Simulation summary

InGaZnO₄ (amorphous, quench rate = 270 K/ps), Zn atom (bonded to 5 O; to 6 O without the defect; 3.54 Å from the defect) at interstitial H (charge -1; as H on metal; nearest metals Zn at 1.6 Å, Ga at 2.4 Å, Ga at 2.6 Å, Zn at 3.3 Å and Zn at 3.4 Å) by r2SCAN (remark: such values missed their lab check; a learned potential made the glass; usually not the lowest form at this charge; includes a lasting rearrangement of the glass) => electric quadrupole interaction constant C_Q(⁶⁷Zn) 13.1 MHz, asymmetry parameter η of the electric field gradient tensor 0.65